Relaxed structures from a DFT study of Mg on C's site next to Sn on C's site in C (Fd-3m)

They can include metastable forms and reference structures, such as a clean host or a free molecule. Learned potentials proposed many of the starting structures, and made any amorphous part.

A periodic cell (C254MgSn), relaxed in DD-r2SCAN (17.3% exact exchange):
256
Lattice="-7.0916 7.0916 7.0916 7.0916 -7.0916 7.0916 7.0916 7.0916 -7.0916" pbc="T T T"
C 6.203 6.199 -6.197
C 7.093 5.315 -5.314
C 5.317 7.091 -5.314
C 6.204 4.43 -4.431
C 4.434 6.206 -4.431
C 7.086 3.545 -3.544
C 5.319 5.318 -3.549
C 3.552 7.099 -3.546
C 2.671 2.667 -2.659
C 4.434 4.427 -2.667
C 7.962 4.437 -2.653
C 2.672 6.217 -2.664
C 6.203 6.206 -2.664
C 4.434 7.98 -2.663
C 2.66 9.75 -2.659
C 9.68 2.687 -2.594
C 3.549 1.773 -1.772
C 7.08 1.772 -1.769
C 5.317 3.538 -1.78
C 1.795 3.566 -1.77
C 3.552 5.313 -1.788
C 7.084 5.318 -1.777
C 5.319 7.088 -1.784
C 3.545 8.863 -1.778
C 1.775 10.633 -1.77
C 10.556 1.765 -1.717
C 8.815 3.55 -1.732
C 2.666 0.888 -0.88
C 6.199 0.888 -0.887
C 4.432 2.657 -0.887
C 7.949 2.66 -0.863
C 2.67 4.436 -0.887
C 6.199 4.418 -0.898
C 0.887 6.215 -0.884
C 4.431 6.182 -0.915
C 2.654 7.972 -0.902
C 9.703 0.887 -0.843
C 0.93 2.693 -0.842
C 0.002 -0.003 0.013
C 3.549 -0.002 0.004
C 7.086 0.007 0.001
C 10.616 -0.003 0.024
C 1.792 1.778 0.02
C 5.315 1.771 0.001
C 8.835 1.773 0.027
C 3.548 3.543 0.001
C 7.076 3.538 0.006
C 0.002 3.566 0.024
C 1.77 5.315 -0.002
C 5.318 5.292 -0.028
C 3.54 7.051 -0.048
C 1.754 8.862 -0.017
C 0.001 10.633 0.004
C 6.204 6.162 0.839
C 4.404 7.913 0.817
C 2.664 -0.893 0.893
C 6.21 -0.871 0.882
C 9.746 -0.886 0.898
C 0.892 0.888 0.895
C 4.432 0.887 0.889
C 7.966 0.892 0.901
C 11.515 0.886 0.899
C -0.887 2.667 0.899
C 2.668 2.658 0.897
C 6.196 2.656 0.892
C 9.744 2.659 0.895
C 0.885 4.436 0.898
C 4.431 4.424 0.881
C 7.976 4.421 0.883
C -0.893 6.217 0.901
C 2.648 6.189 0.877
C 0.87 7.972 0.882
C 2.647 9.721 0.875
C -0.888 9.75 0.889
C 0.892 11.518 0.893
C 5.325 7.036 1.692
C 3.423 8.691 1.652
C 3.557 -1.781 1.785
C 10.639 -1.773 1.777
C 7.131 -1.725 1.769
C 1.775 -0.002 1.777
C 5.319 0.005 1.774
C 8.87 0.015 1.781
C -0.001 1.773 1.778
C 3.549 1.772 1.777
C 7.083 1.773 1.781
C 10.635 1.777 1.78
C -1.778 3.547 1.78
C 1.772 3.543 1.777
C 5.314 3.539 1.772
C 8.864 3.542 1.776
C -0.016 5.313 1.781
C 3.539 5.308 1.767
C 7.094 5.295 1.753
C -1.774 7.099 1.781
C 1.724 7.051 1.769
C -0.006 8.863 1.774
C -1.773 10.633 1.777
C 1.78 10.625 1.785
C 6.269 -2.59 2.632
C 2.589 7.913 2.632
C 9.758 -2.654 2.66
C 2.647 -2.648 2.689
C 0.878 -0.879 2.664
C 4.434 -0.88 2.662
C 8 -0.858 2.659
C -0.889 0.888 2.661
C 2.66 0.887 2.661
C 6.202 0.891 2.663
C 9.755 0.895 2.662
C -2.659 2.658 2.662
C 0.885 2.657 2.661
C 4.432 2.657 2.66
C 7.976 2.658 2.662
C -0.896 4.427 2.662
C 2.653 4.424 2.66
C 6.204 4.42 2.652
C -2.659 6.206 2.662
C 0.857 6.182 2.659
C 4.424 6.193 2.652
C -0.892 7.98 2.663
C 0.879 9.748 2.662
C -2.658 9.75 2.66
C 1.754 -1.755 3.549
C 5.32 -1.751 3.548
C 8.89 -1.745 3.546
C -0.004 0.003 3.543
C 3.545 0.005 3.548
C 7.095 0.011 3.547
C -1.774 1.773 3.545
C 1.773 1.771 3.543
C 5.318 1.774 3.546
C 8.865 1.776 3.548
C -3.542 3.541 3.547
C -0.009 3.538 3.545
C 3.543 3.539 3.542
C 7.091 3.541 3.546
C -1.777 5.318 3.548
C 1.744 5.292 3.546
C 5.307 5.297 3.535
C -3.542 7.091 3.546
C -0.012 7.088 3.547
C -1.775 8.864 3.546
C 1.75 8.862 3.548
C -3.54 10.639 3.542
C 7.146 -3.465 3.554
C 3.464 7.036 3.554
C 3.423 -3.424 3.72
C 8.02 -2.612 4.432
C 2.654 -0.871 4.439
C 6.208 -0.873 4.436
C 0.885 0.888 4.427
C 4.435 0.891 4.431
C 7.977 0.892 4.431
C -0.889 2.656 4.428
C 2.663 2.656 4.424
C 6.203 2.658 4.431
C -2.659 4.43 4.432
C 0.874 4.418 4.427
C 4.424 4.42 4.433
C 7.984 4.424 4.431
C 6.196 6.147 4.424
C -4.425 6.199 4.431
C -0.893 6.206 4.431
C 2.611 6.162 4.432
C -2.659 7.979 4.431
C 0.872 7.974 4.436
C -0.892 9.748 4.431
C 6.289 -4.201 4.518
C 4.404 -2.59 4.497
C 4.2 7.893 4.518
C 7.099 -1.75 5.327
C 1.773 0.007 5.314
C 5.319 0.011 5.323
C 8.864 0.005 5.312
C 0.003 1.772 5.308
C 3.552 1.773 5.311
C 7.087 1.776 5.316
C -1.772 3.545 5.314
C 1.778 3.538 5.304
C 5.317 3.541 5.319
C -3.543 5.315 5.321
C -0.006 5.318 5.312
C 3.524 5.295 5.322
C 7.094 5.306 5.322
C -5.307 7.089 5.322
C -1.777 7.095 5.316
C 1.749 7.083 5.327
C 7.165 -5.223 5.393
C 5.326 -3.465 5.375
C 3.54 -1.725 5.359
C 5.222 7.017 5.393
C 4.424 -4.425 6.218
C 2.648 -2.649 6.222
C 6.204 -2.612 6.249
C 0.887 -0.888 6.195
C 4.431 -0.858 6.229
C -0.884 0.883 6.192
C 2.672 0.892 6.194
C 6.203 0.892 6.205
C -2.658 2.657 6.199
C 0.909 2.66 6.177
C 4.434 2.658 6.205
C 7.97 2.655 6.198
C -4.427 4.426 6.212
C -0.881 4.437 6.19
C 2.654 4.421 6.204
C 6.203 4.424 6.212
C -6.206 6.205 6.205
C -2.656 6.212 6.198
C 0.875 6.203 6.207
C 4.398 6.161 6.249
C 6.196 -6.197 6.264
C 0.039 3.55 7.044
C 5.307 -5.308 7.113
C 3.539 -3.54 7.102
C 1.77 -1.771 7.096
C 5.318 -1.745 7.118
C 0.007 -0.008 7.069
C 3.552 0.015 7.098
C 7.084 0.005 7.093
C -1.772 1.771 7.07
C 1.798 1.773 7.064
C 5.319 1.776 7.093
C -3.535 3.534 7.1
C 3.548 3.542 7.092
C -5.315 5.314 7.097
C -1.771 5.336 7.074
C 1.776 5.321 7.09
C 5.313 5.299 7.112
C 0.929 0.887 7.931
C -0.823 2.687 7.909
C 4.431 -2.654 7.987
C 2.67 -0.886 7.974
C 4.434 0.895 7.983
C 2.667 2.659 7.973
C -2.63 4.444 7.967
C 0.902 4.442 7.968
C 4.432 4.422 7.988
C -1.6 3.667 8.743
C 1.795 -0.003 8.844
C 0.055 1.765 8.784
C 3.548 -1.773 8.868
C 3.552 1.777 8.863
C 1.782 3.552 8.859
C -0.802 0.801 9.52
C 0.929 -0.93 9.718
C 2.671 0.886 9.744
C 0.898 2.667 9.744
C 2.668 -2.669 9.752
Sn -2.396 2.395 10.015
C 0.073 -0.074 10.542
C 1.792 -1.793 10.633
C 1.793 1.784 10.627
Mg -1.097 1.096 11.314
C 0.944 0.895 11.516

A periodic cell (C254MgSn, charge -1, net moment 1 μB), relaxed in DD-r2SCAN (17.3% exact exchange):
256
Lattice="-7.0916 7.0916 7.0916 7.0916 -7.0916 7.0916 7.0916 7.0916 -7.0916" pbc="T T T"
C 7.093 5.324 -5.325
C 4.438 6.21 -4.438
C 3.557 3.551 -3.55
C 5.323 5.321 -3.553
C 3.557 7.102 -3.551
C 7.087 3.548 -3.548
C 2.679 2.674 -2.657
C 4.44 4.432 -2.669
C 7.966 4.435 -2.654
C 2.678 6.221 -2.667
C 6.206 6.207 -2.665
C 4.436 7.982 -2.665
C 2.66 9.753 -2.66
C 9.689 2.678 -2.6
C 3.554 1.776 -1.772
C 7.081 1.772 -1.77
C 5.321 3.542 -1.781
C 1.821 3.59 -1.764
C 3.563 5.323 -1.787
C 7.087 5.318 -1.777
C 5.321 7.09 -1.783
C 3.546 8.865 -1.777
C 1.772 10.637 -1.771
C 10.566 1.743 -1.732
C 8.822 3.545 -1.736
C 2.673 0.892 -0.876
C 6.2 0.886 -0.888
C 9.708 0.879 -0.851
C 4.437 2.659 -0.888
C 7.953 2.658 -0.866
C 6.202 4.421 -0.897
C 2.686 4.451 -0.889
C 0.89 6.219 -0.886
C 4.437 6.189 -0.914
C 7.979 6.202 -0.893
C 2.655 7.975 -0.901
C 6.207 7.973 -0.896
C 4.433 9.748 -0.889
C 0.976 2.735 -0.834
C 0.027 0.034 0.017
C 3.552 -0.002 0.005
C 7.086 0.004 0.001
C 1.811 1.789 0.029
C 5.318 1.769 -0.001
C 8.841 1.769 0.021
C 3.557 3.547 0
C 7.079 3.538 0.005
C 0.015 3.584 0.032
C 1.775 5.322 -0.003
C 5.321 5.297 -0.024
C 8.863 5.319 0.005
C 3.543 7.056 -0.045
C 7.097 7.084 -0.016
C 1.754 8.864 -0.018
C 5.319 8.861 -0.015
C -0.001 10.636 0
C 3.556 10.625 0.011
C 6.204 6.168 0.849
C 4.405 7.917 0.825
C 2.667 -0.893 0.895
C 6.211 -0.874 0.884
C 9.749 -0.886 0.892
C 13.297 -0.874 0.875
C 0.918 0.89 0.913
C 4.436 0.885 0.889
C 7.969 0.89 0.897
C 11.536 0.887 0.878
C -0.883 2.691 0.917
C 2.68 2.662 0.901
C 6.198 2.651 0.886
C 9.75 2.657 0.89
C 0.889 4.447 0.902
C 4.434 4.422 0.877
C 7.978 4.422 0.884
C -0.894 6.219 0.9
C 2.647 6.191 0.872
C 0.864 7.973 0.876
C 2.648 9.722 0.878
C 0.891 11.522 0.889
C 5.323 7.04 1.709
C 3.425 8.697 1.659
C 3.559 -1.784 1.787
C 10.641 -1.772 1.772
C 7.129 -1.729 1.771
C 1.79 0.001 1.788
C 5.321 0.003 1.775
C 8.873 0.013 1.777
C 12.415 0.004 1.767
C 0.007 1.779 1.784
C 3.556 1.77 1.781
C 7.086 1.771 1.778
C 10.645 1.775 1.769
C 1.775 3.544 1.779
C 5.316 3.529 1.763
C 8.866 3.542 1.774
C -1.773 3.56 1.791
C -0.018 5.318 1.783
C 3.535 5.303 1.759
C 7.092 5.296 1.756
C -1.776 7.1 1.781
C 1.713 7.053 1.757
C -0.008 8.865 1.771
C -1.773 10.636 1.773
C 1.781 10.627 1.784
C 6.281 7.899 2.487
C 6.268 -2.595 2.638
C 6.199 4.405 2.639
C 4.41 6.18 2.639
C 8.009 6.17 2.639
C 2.572 7.909 2.614
C 2.653 -2.654 2.69
C 9.762 -2.651 2.658
C 0.883 -0.878 2.662
C 4.437 -0.883 2.664
C 8.003 -0.858 2.658
C -0.885 0.89 2.659
C 2.669 0.884 2.668
C 6.205 0.889 2.662
C 9.761 0.895 2.656
C -2.657 2.661 2.661
C 0.886 2.658 2.665
C 4.434 2.651 2.659
C 7.979 2.657 2.66
C -0.898 4.434 2.669
C 2.649 4.42 2.658
C -2.66 6.207 2.663
C 0.851 6.183 2.657
C -0.893 7.981 2.662
C 0.878 9.749 2.66
C -2.656 9.753 2.659
C -0.886 11.527 2.654
Sn 4.728 9.435 2.964
C 1.758 -1.759 3.548
C 5.323 -1.754 3.55
C 8.894 -1.741 3.545
C -0.002 0.003 3.542
C 7.097 0.011 3.546
C -1.773 1.773 3.544
C 1.774 1.768 3.546
C 5.32 1.771 3.547
C 8.868 1.776 3.544
C -3.544 3.543 3.547
C -0.012 3.537 3.549
C 3.538 3.528 3.54
C 7.089 3.54 3.542
C 1.731 5.284 3.543
C 5.297 5.267 3.508
C 8.876 5.304 3.545
C 3.422 7.021 3.519
C 7.138 7.031 3.467
C -3.543 7.092 3.548
C -0.014 7.088 3.547
C -1.774 8.866 3.546
C 1.748 8.859 3.543
C 7.152 -3.464 3.56
C 3.55 0.003 3.552
C -1.778 5.321 3.552
C 3.436 -3.436 3.712
C 8.028 -2.606 4.434
C 2.656 -0.874 4.44
C 6.21 -0.873 4.436
C 0.884 0.885 4.429
C 4.436 0.888 4.433
C 7.98 0.893 4.429
C 2.657 2.648 4.426
C -0.892 2.654 4.43
C 6.203 2.656 4.43
C -2.661 4.431 4.434
C 0.865 4.411 4.428
C 4.41 4.402 4.426
C 7.975 4.43 4.432
C 2.59 6.147 4.423
C 6.143 6.12 4.405
C -4.427 6.202 4.434
C -0.895 6.206 4.434
C -2.658 7.981 4.432
C 0.87 7.973 4.435
Mg 5.988 8.158 4.394
C -0.89 9.75 4.429
C 6.312 -4.204 4.53
C 4.41 -2.595 4.495
C 4.168 7.837 4.472
C 5.057 6.855 5.223
C 7.103 -1.747 5.327
C 1.772 0.004 5.316
C 5.319 0.01 5.324
C 8.868 0.008 5.311
C -0.001 1.767 5.311
C 3.55 1.77 5.314
C 7.088 1.776 5.314
C -1.775 3.544 5.317
C 1.763 3.523 5.307
C 5.313 3.537 5.317
C -3.544 5.316 5.323
C -0.01 5.315 5.315
C 3.486 5.257 5.323
C 7.074 5.315 5.319
C -5.306 7.095 5.324
C -1.776 7.094 5.317
C 1.744 7.077 5.323
C 7.217 -5.175 5.438
C 5.337 -3.465 5.375
C 3.543 -1.729 5.358
C 4.441 -4.433 6.212
C 2.653 -2.653 6.22
C 4.431 -0.859 6.229
C 2.669 0.889 6.198
C 6.202 0.892 6.203
C 0.898 2.65 6.181
C 4.431 2.655 6.205
C 7.969 2.658 6.197
C -4.429 4.429 6.213
C -0.884 4.433 6.195
C 2.63 4.397 6.202
C 6.198 4.426 6.208
C 4.361 6.124 6.221
C -2.656 6.21 6.201
C 0.872 6.199 6.207
C 6.356 -6.045 6.342
C 6.21 -2.607 6.251
C 5.348 -5.285 7.116
C 3.546 -3.545 7.096
C 5.319 -1.743 7.119
C 3.55 0.013 7.1
C 7.082 0.007 7.089
C 1.792 1.769 7.071
C 5.318 1.776 7.092
C 0.034 3.545 7.051
C 3.542 3.537 7.091
C -5.318 5.319 7.093
C -1.772 5.331 7.08
C 1.771 5.314 7.089
C 5.308 5.306 7.095
C 3.531 7.081 7.099
C 0.921 0.886 7.943
C -0.828 2.682 7.922
C 4.433 -2.653 7.987
C 2.666 -0.886 7.978
C 4.433 0.895 7.984
C 2.665 2.657 7.976
C 6.203 2.661 7.978
C -2.631 4.437 7.975
C 0.899 4.44 7.972
C 4.432 4.425 7.982
C 0.048 1.762 8.805
C -1.609 3.654 8.761
C 3.547 -1.773 8.868
C 1.789 -0.003 8.852
C 3.551 1.776 8.865
C 1.782 3.551 8.861
C 2.67 0.888 9.748
C 2.665 -2.667 9.753
C 0.9 2.668 9.75
C 1.795 1.787 10.633
C 0.948 0.91 11.531
C 0.879 -0.873 13.295

A periodic cell (C254MgSn, charge +1, net moment 1 μB), relaxed in r2SCAN:
256
Lattice="-7.1201 7.1201 7.1201 7.1201 -7.1201 7.1201 7.1201 7.1201 -7.1201" pbc="T T T"
C 6.228 6.223 -6.22
C 7.122 5.336 -5.335
C 5.339 7.119 -5.334
C 6.229 4.448 -4.449
C 4.451 6.23 -4.448
C 7.115 3.56 -3.558
C 5.341 5.339 -3.563
C 3.565 7.126 -3.561
C 2.682 2.678 -2.669
C 4.452 4.445 -2.678
C 7.995 4.456 -2.664
C 2.682 6.241 -2.675
C 6.228 6.23 -2.675
C 4.452 8.011 -2.675
C 2.671 9.789 -2.671
C 9.724 2.696 -2.609
C 3.564 1.781 -1.779
C 7.109 1.78 -1.776
C 1.803 3.581 -1.776
C 5.339 3.553 -1.788
C 3.566 5.334 -1.795
C 7.113 5.339 -1.785
C 5.339 7.115 -1.792
C 3.559 8.898 -1.787
C 1.782 10.675 -1.778
C 10.601 1.781 -1.726
C 8.855 3.568 -1.743
C 2.678 0.892 -0.883
C 6.224 0.892 -0.89
C 4.451 2.668 -0.891
C 7.983 2.67 -0.869
C 6.225 4.436 -0.902
C 2.68 4.454 -0.891
C 0.891 6.241 -0.887
C 4.449 6.206 -0.92
C 2.664 8.003 -0.907
C 6.233 8.004 -0.906
C 4.451 9.787 -0.899
C 9.743 0.888 -0.847
C 0.934 2.706 -0.843
C 3.553 7.078 -0.051
C 0.003 -0.004 0.016
C 3.563 -0.001 0.004
C 7.115 0.008 0
C 10.659 -0.003 0.025
C 1.799 1.785 0.021
C 5.337 1.779 0.001
C 8.873 1.781 0.025
C 0.002 3.582 0.027
C 3.563 3.557 0
C 7.106 3.552 0.004
C 1.777 5.336 -0.002
C 5.339 5.313 -0.029
C 7.127 7.111 -0.023
C 1.763 8.896 -0.019
C 5.338 8.894 -0.028
C 0.002 10.675 0.004
C 3.569 10.668 0.003
C 6.23 6.185 0.841
C 4.422 7.944 0.815
C 2.674 -0.894 0.895
C 6.234 -0.874 0.886
C 9.784 -0.89 0.903
C 0.896 0.892 0.9
C 4.45 0.891 0.892
C 7.998 0.895 0.903
C 11.561 0.889 0.905
C -0.89 2.679 0.905
C 2.679 2.67 0.901
C 6.222 2.667 0.894
C 9.784 2.67 0.899
C 4.45 4.441 0.884
C 8.009 4.438 0.885
C 0.889 4.455 0.903
C -0.895 6.243 0.905
C 2.66 6.214 0.879
C 0.875 8.005 0.885
C -0.891 9.789 0.893
C 2.66 9.763 0.877
C 0.896 11.565 0.896
C 3.448 8.732 1.648
C 5.346 7.061 1.696
C 3.569 -1.783 1.793
C 10.681 -1.781 1.784
C 7.153 -1.735 1.772
C 1.782 -0.001 1.786
C 5.34 0.007 1.781
C 8.903 0.013 1.787
C 0 1.781 1.786
C 3.563 1.78 1.785
C 7.112 1.781 1.787
C 10.677 1.783 1.788
C -1.784 3.563 1.789
C 1.78 3.558 1.785
C 5.336 3.552 1.778
C 8.9 3.556 1.783
C -0.014 5.336 1.788
C 3.553 5.328 1.773
C 7.122 5.314 1.758
C -1.781 7.128 1.788
C 1.735 7.084 1.772
C -0.005 8.899 1.781
C -1.78 10.676 1.785
C 1.789 10.668 1.793
C 6.308 7.919 2.437
C 8.054 6.183 2.635
C 2.604 7.95 2.645
C 2.66 -2.656 2.698
C 9.796 -2.665 2.671
C 6.282 -2.606 2.656
C 0.883 -0.883 2.674
C 4.451 -0.88 2.674
C 8.027 -0.865 2.673
C -0.892 0.891 2.672
C 2.671 0.891 2.672
C 6.228 0.895 2.673
C 9.792 0.897 2.674
C -2.67 2.669 2.674
C 0.889 2.669 2.672
C 4.45 2.667 2.672
C 8.009 2.668 2.672
C -0.898 4.447 2.674
C 2.664 4.441 2.671
C 6.23 4.436 2.662
C -2.669 6.231 2.673
C 0.863 6.21 2.671
C 4.443 6.214 2.66
C -0.894 8.013 2.674
C -2.668 9.789 2.671
C 0.884 9.788 2.672
Sn 4.725 9.507 2.954
C 5.328 5.316 3.549
C 7.197 7.038 3.464
C 7.171 -3.482 3.569
C 1.763 -1.761 3.565
C 5.338 -1.752 3.567
C 8.923 -1.754 3.56
C -0.004 0.003 3.558
C 3.559 0.007 3.563
C 7.122 0.011 3.562
C -1.781 1.78 3.559
C 1.779 1.779 3.558
C 5.339 1.782 3.561
C 8.9 1.782 3.562
C -3.557 3.556 3.561
C -0.008 3.554 3.56
C 3.557 3.553 3.558
C 7.12 3.555 3.56
C -1.783 5.34 3.562
C 1.753 5.316 3.559
C -3.556 7.12 3.56
C -0.011 7.117 3.561
C 3.481 7.068 3.56
C -1.781 8.9 3.561
C 1.759 8.9 3.561
C -3.554 10.682 3.557
C 3.448 -3.428 3.729
C 0.888 0.892 4.446
C 4.452 0.895 4.45
C 8.008 0.895 4.449
C -0.892 2.667 4.446
C 2.672 2.667 4.444
C 6.228 2.668 4.45
C -2.67 4.449 4.449
C 0.878 4.438 4.446
C 8.016 4.441 4.449
C -4.442 6.223 4.449
C -0.896 6.231 4.449
C 6.222 6.164 4.442
C -2.669 8.011 4.449
C -0.894 9.787 4.448
C 6.308 -4.217 4.542
C 4.422 -2.595 4.517
C 8.05 -2.623 4.452
C 2.664 -0.872 4.458
C 6.233 -0.874 4.456
C 4.441 4.436 4.451
C 2.623 6.188 4.453
C 4.209 7.921 4.54
C 0.876 8.007 4.454
C 1.779 0.008 5.336
C 5.339 0.013 5.346
C 8.899 0.004 5.333
C 0.002 1.779 5.329
C 3.565 1.781 5.334
C 7.116 1.783 5.337
C -1.78 3.56 5.334
C 1.783 3.553 5.328
C 5.339 3.555 5.342
C -3.557 5.337 5.342
C -0.005 5.341 5.333
C 3.539 5.316 5.344
C 7.123 5.325 5.345
C -5.327 7.116 5.345
C -1.783 7.124 5.337
C 1.758 7.113 5.348
C 7.197 -5.243 5.423
C 5.346 -3.476 5.4
C 7.127 -1.756 5.35
C 3.553 -1.729 5.383
C 5.247 7.043 5.418
C 4.443 -4.439 6.247
C 2.66 -2.658 6.247
C 0.891 -0.892 6.22
C 2.682 0.896 6.22
C 6.228 0.896 6.231
C 0.907 2.668 6.206
C 4.451 2.669 6.231
C 8.003 2.667 6.223
C -4.446 4.445 6.235
C 2.663 4.438 6.231
C 6.228 4.441 6.238
C -0.886 4.455 6.215
C -6.231 6.23 6.23
C -2.669 6.237 6.224
C 0.878 6.228 6.233
C 6.222 -6.221 6.297
C 6.23 -2.62 6.276
C 4.449 -0.86 6.255
C 4.413 6.186 6.275
C 5.328 -5.328 7.145
C 3.553 -3.552 7.133
C 1.777 -1.777 7.124
C 5.339 -1.751 7.148
C 3.566 0.016 7.127
C 7.113 0.006 7.121
C 1.803 1.78 7.094
C 5.341 1.783 7.122
C 0.034 3.569 7.075
C 3.561 3.556 7.122
C -5.336 5.336 7.125
C 1.782 5.342 7.119
C 5.336 5.32 7.14
C -1.775 5.36 7.101
C -0.838 2.685 7.946
C 4.45 -2.663 8.02
C 2.68 -0.889 8.006
C 0.93 0.888 7.964
C 4.452 0.899 8.016
C 2.676 2.67 8.006
C 4.449 4.44 8.021
C -2.651 4.461 8
C 0.902 4.459 8.002
C 0.051 1.772 8.822
C -1.611 3.693 8.767
C 3.563 -1.78 8.904
C 1.803 -0.003 8.88
C 3.566 1.784 8.899
C 1.788 3.565 8.895
C 2.679 -2.68 9.791
C 2.682 0.89 9.783
C 0.9 2.676 9.784
C 1.799 -1.801 10.676
C 1.802 1.791 10.67
Mg -1.082 1.09 11.371
C 0.955 0.898 11.563
